Calculated properties

[HISS] H interstitial in amorphous InGaZnO4 (cooling rate 270 K/ps) (remark: a learned potential made the glass; not checked against measurements; leaves out levels buried in the valence band; some of its traps are shallow in r2SCAN, and may ionise in a larger cell): standard deviation over sites of the filled Kohn-Sham defect level (charge -1, as a hydroxyl beside two trapped electrons) = 0.54 eV